Calculated properties

When Al(CH3CH(CH2)CH3)F* → Al(CH3CH(CH2)CH3)* + F* on the Al-terminated γ-TiAl(110) surface is calculated with harmonic transition-state theory on optB88-vdW//rev-vdW-DF2 (remark: the same calculation in rev-vdW-DF2 missed its lab check on barriers), the log10 of the forward rate constant in s⁻¹ (200 °C) is 8.6, the log10 of the forward rate constant in s⁻¹ (300 °C) is 9.4, the log10 of the forward rate constant in s⁻¹ (400 °C) is 9.9 and the log10 of the backward rate constant in s⁻¹ (300 °C, per site at unit coverages) is 11.9.

When the surface reaction CHC(O)CH2O_ads → CHC(O)CHO_ads + H_ads on single-crystal Cu(111) is calculated with optB88-vdW//rev-vdW-DF2 (remark: not checked against measurements), the reaction energy (each species adsorbed separately) is 0.29 eV.

We ran LAK on r2SCAN geometries on W-substituted In2O3 (Ia-3, 3.12% of In atoms replaced, dopant density 9.5×10²⁰ cm⁻³) (periodic array of neutral dopants, site beside 6 O, at the undoped r2SCAN lattice, site symmetry 2, no spin-orbit coupling) (remark: the same calculation in HSE06 missed its lab check; another form is close in energy, and other methods may prefer it) and found that its theoretical change in the band gap (undoped host with as many electrons in jellium) is -0.006 eV, its rise of the absorption edge (undoped host with as many electrons in jellium) is 1.180 eV, its optical effective mass (undoped host with as many electrons in jellium) is 0.392 m_e and its unscreened plasma energy (undoped host with as many electrons in jellium) is 1.83 eV.

When the O_{N}–Si_{N} pair in β-trisilicon tetranitride (charge -1, C1 symmetry, atom: the defect's O, with 2 Si as neighbours) is calculated with r2SCAN meta-GGA, the single-atom (Einstein) wavenumber (stiffest axis, with all other atoms held) is 973 cm-1, the single-atom (Einstein) wavenumber (middle axis, with all other atoms held) is 453 cm-1 and the single-atom (Einstein) wavenumber (softest axis, with all other atoms held) is 344 cm-1.